Computed values

[DFT (PBEsol)] CaMg₅Se₆ [C2/m], ε_biax = -0.5% in the (100) plane: calculated smallest direct gap = 2.422 eV
[r²SCAN+D3(BJ)] GeSSe [Cmmm]: volume = 26 Å³ per atom